{"formula": "KCu2ICl2", "sg": "P2_1/m", "xc": "r2SCAN+rVV10", "dNN(Cu–Cl) [Å]": 2.36, "dNN(Cu–I) [Å]": 2.65, "dNN(K–Cl) [Å]": 3.07}
{"formula": "YBi2S4Cl", "sg": "C2/m", "xc": "r2SCAN+rVV10", "dNN(Bi–S) [Å]": 2.68, "dNN(Y–S) [Å]": 2.71, "dNN(Bi–Cl) [Å]": 3.20}
{"formula": "RbTl2V3F12", "sg": "R-3m", "xc": "r2SCAN+U", "dNN(V–F) [Å]": 1.89, "dNN(Tl–F) [Å]": 2.57, "dNN(Rb–F) [Å]": 2.80}
{"formula": "Na3TiF8", "sg": "Cmcm", "xc": "DFT-r2SCAN", "dNN(Ti–F) [Å]": 1.85, "minimum F–F interatomic distance [Å]": 1.98, "dNN(Na–F) [Å]": 2.16}
{"formula": "C10H12CdN10O12", "sg": "P-1", "xc": "r2SCAN+rVV10", "minimum C–C interatomic distance [Å]": 1.39, "dNN(Cd–O) [Å]": 2.25}
{"formula": "CeMn3Cr4O12", "sg": "Im-3", "xc": "r2SCAN+U", "dNN(Mn–O) [Å]": 1.93, "dNN(Cr–O) [Å]": 1.98, "dNN(Ce–O) [Å]": 2.63}
{"formula": "UCu4Al8", "sg": "I4/mmm", "xc": "DFT-r2SCAN", "minimum Cu–Cu interatomic distance [Å]": 2.54, "dNN(Cu–Al) [Å]": 2.55, "minimum Al–Al interatomic distance [Å]": 2.68, "dNN(U–Al) [Å]": 3.05}
{"formula": "C3H12BiCl3N6S3", "sg": "Cc", "xc": "r2SCAN+rVV10", "dNN(N–H) [Å]": 1.01, "dNN(C–N) [Å]": 1.32, "dNN(C–S) [Å]": 1.73, "dNN(H–Cl) [Å]": 2.27, "dNN(Bi–S) [Å]": 2.75}
{"formula": "NaInNpCl6", "sg": "P-31c", "xc": "r2SCAN+U", "dNN(Np–Cl) [Å]": 2.62, "dNN(Na–Cl) [Å]": 2.80, "dNN(In–Cl) [Å]": 3.16}
{"formula": "Ca2SnN", "sg": "Cmcm", "xc": "DFT-r2SCAN", "dNN(Ca–N) [Å]": 2.37, "minimum Sn–Sn interatomic distance [Å]": 2.98}
{"formula": "Y6AsP3S2", "sg": "C2/m", "xc": "DFT-r2SCAN", "dNN(Y–P) [Å]": 2.79, "dNN(Y–S) [Å]": 2.84, "dNN(Y–As) [Å]": 2.85}
{"formula": "Sr2Cu3ZnGe4", "sg": "P-4m2", "xc": "DFT-r2SCAN", "dNN(Cu–Ge) [Å]": 2.48, "dNN(Zn–Ge) [Å]": 2.54, "dNN(Sr–Ge) [Å]": 3.23}
{"formula": "ordered Ga0.5Al0.5Bi", "sg": "R3m", "xc": "r2SCAN+rVV10", "dNN(Al–Bi) [Å]": 2.74, "dNN(Ga–Bi) [Å]": 2.74}
{"formula": "La3Mg3PdAu2", "sg": "P-62m", "xc": "DFT-r2SCAN", "dNN(Mg–Pd) [Å]": 2.77, "dNN(Mg–Au) [Å]": 3.12, "dNN(La–Au) [Å]": 3.16}
{"formula": "CuRh2F11", "sg": "Iba2", "xc": "r2SCAN+rVV10", "dNN(Rh–F) [Å]": 1.83, "dNN(Cu–F) [Å]": 1.88}
{"formula": "TiRhIrCu", "sg": "F-43m", "xc": "DFT-r2SCAN", "dNN(Rh–Cu) [Å]": 2.61, "dNN(Ti–Ir) [Å]": 2.61, "dNN(Ti–Rh) [Å]": 2.61}
{"formula": "Cs3Ca(AsO4)2", "sg": "C2/m", "xc": "DFT-r2SCAN", "dNN(As–O) [Å]": 1.69, "dNN(Ca–O) [Å]": 2.36, "dNN(Cs–O) [Å]": 2.95}
{"formula": "Bi2CuScSe5", "sg": "Cmc21", "xc": "r2SCAN+rVV10", "dNN(Cu–Se) [Å]": 2.39, "dNN(Sc–Se) [Å]": 2.67, "dNN(Bi–Se) [Å]": 2.74}
{"formula": "YMgRh2", "sg": "Fm-3m", "xc": "DFT-r2SCAN", "dNN(Mg–Rh) [Å]": 2.83, "dNN(Y–Rh) [Å]": 2.83}
{"formula": "Rh2ZrIn", "sg": "I4/mmm", "xc": "DFT-r2SCAN", "dNN(Rh–In) [Å]": 2.81, "dNN(Rh–Zr) [Å]": 2.81}
{"formula": "ScCu6Si2", "sg": "P4/mmm", "xc": "DFT-r2SCAN", "minimum Si–Si interatomic distance [Å]": 2.29, "dNN(Cu–Si) [Å]": 2.31, "minimum Cu–Cu interatomic distance [Å]": 2.50, "dNN(Sc–Si) [Å]": 2.94}
{"formula": "CaYNi2Ge4", "sg": "Amm2", "xc": "DFT-r2SCAN", "dNN(Ni–Ge) [Å]": 2.28, "dNN(Ca–Ge) [Å]": 3.10, "dNN(Y–Ni) [Å]": 3.11}
{"formula": "divanadium carbide", "sg": "Pnma", "xc": "DFT-r2SCAN", "dNN(V–C) [Å]": 1.99}
{"formula": "RaBPO5", "sg": "P3_221", "xc": "DFT-r2SCAN", "dNN(B–O) [Å]": 1.45, "dNN(P–O) [Å]": 1.50, "dNN(Ra–O) [Å]": 2.78}